1. gaseous SiClBr2I, name: dibromochloroiodosilane: binary-encounter-Bethe (BEB) theory on Hartree-Fock orbitals with an ωB97M-V threshold (remark: not checked against measurements) ⟨σ$_{ion}$ v⟩ for Maxwellian electrons at kT_e = 2 eV 5.5e-16 m³/s, ⟨σ$_{ion}$ v⟩ for Maxwellian electrons at kT_e = 3 eV 4.5e-15 m³/s, ⟨σ$_{ion}$ v⟩ for Maxwellian electrons at kT_e = 5 eV 2.9e-14 m³/s, ⟨σ$_{ion}$ v⟩ for Maxwellian electrons at kT_e = 10 eV 1.4e-13 m³/s
2. gaseous IrMe2, name: dimethyliridium: ωB97X-D3(BJ) r(Ir-C) (center to ligand) 1.982 Å, angle between two Ir–C bonds 119 degrees
3. Ir (Fm$\bar{3}$m, no. 225), carbon interstitial at an edge dislocation with Burgers vector b = 1/2⟨110⟩, Burgers vector 1/2⟨110⟩, line along ⟨112⟩, glide plane (111), one defect per 9.4 Å of line: PBEsol shortest interatomic distance to C in the bulk crystal 2.02 Å, net charge on the carbon atom from Löwdin population analysis, in the bulk -0.68 e
4. Al3Zr (Pm-3m), interstitial Zr: r²SCAN (remark: not checked against measurements) ΔV$_{m}$ 0.6 Å^3, ν$_{0}$ (Vineyard) 31 THz, magnitude of the unstable-mode frequency at the saddle point 2.9 THz
5. acac_ad + CH$_{3}$CH$_{2}$OH_ad → Hacac_ad + CH$_{3}$CH$_{2}$O_ad on the (111) surface of Ni, Hacac: acetylacetone (enol), acac: acetylacetonate: rev-vdW-DF2 O-H bond length in the transition state (breaking bond) 1.19 Å, length of the forming O-H bond in the transition state 1.21 Å, imaginary frequency of the transition state (magnitude, rigid slab) 469 cm⁻¹, net atomic Bader charges summed over the adsorbate in the transition state -1.03 e, ZPE correction to the forward barrier -0.12 eV
6. decomposition of adsorbed PH$_{2}$ to adsorbed PH and adsorbed H on the silicon-terminated (10$\bar{1}$1) face of hexagonal MoSi$_{2}$: RPBE//rev-vdW-DF2 (remark: not checked against measurements; the surface itself rearranges) ΔE of reaction with adsorbates at infinite separation 0.04 eV
7. AlH(CH3)Cl adsorbed on Al/Ir-terminated IrAl(110): RPBE//rev-vdW-DF2 (remark: the same calculation in rev-vdW-DF2 missed its lab check on binding energies; a bond is so stretched that an adsorbate may be little more than its pieces) harmonic Gibbs free energy of adsorption at 10 Pa and 200 °C -0.97 eV, harmonic Gibbs free energy of adsorption at 10 Pa and 300 °C -0.71 eV, harmonic Gibbs free energy of adsorption at 10 Pa and 400 °C -0.44 eV
8. reaction SiH3* → SiH2* + H* on Si-terminated ZrSi2(021) (axes c < a < b): rev-vdW-DF2 (remark: this method missed its lab check) forward activation barrier from the adsorbed reactant 0.48 eV
9. Nd-doped anatase TiO$_{2}$ with 2 Nd substituting for Ti and 1 oxygen vacancy per 8 formula units, lowest arrangement found, stress-free, space group P1: r2SCAN+rVV10 (remark: not checked against measurements; the anatase cell is probably only metastable; the anatase cell is partly reconstructed; 4f levels left out) O contribution to the valence band maximum 0.94, Ti contribution to the valence band maximum 0.06, Ti character of the CBM 0.96
10. monoclinic ZrO$_{2}$($\bar{1}$11) hydroxylated to 4.5 bridged OH groups/nm², C atom (bonded to O and 2 C, and to O of the surface) of intact adsorbed acetylacetone (enol), coverage 0.75 per nm²: r2SCAN+rVV10 (remark: at best metastable, as a reacted form is lower; a bond of the surface opens) length of the C–O bond 1.38 Å, min. C-C bond distance 1.51 Å, longest C–C bond length 1.52 Å, bond length between adsorbate C and surface O 1.50 Å, perpendicular height above the outermost heavy atom of the adsorbate-free substrate 1.3 Å
11. Si(110) surface with all other sites capped by H, band of the antisymmetric deformation of SiH3 bonded to Si (2 modes per cell) at the reacting site after the step Si2H6(g) → Si2H5* + H* (at two bonded surface atoms (bare Si and bare Si)), 1.3 nm² cell: rev-vdW-DF2 (remark: the product may have lower forms) harmonic freq. (intensity-weighted avg.) 911 cm⁻¹
12. an isolated pair of neutral Sr and Sb atoms, lowest electronic state found, relative to the separate atoms: scalar-relativistic Hartree-Fock (remark: not checked against measurements) E$_{int}$ at R = 0.3 Å 11347.9 eV, E$_{int}$ at R = 0.35 Å 7794.8 eV, E$_{int}$ at R = 0.4 Å 5397.4 eV, E$_{int}$ at R = 0.45 Å 3835.0 eV, E$_{int}$ at R = 0.5 Å 2821.2 eV, E$_{int}$ at R = 0.6 Å 1640.4 eV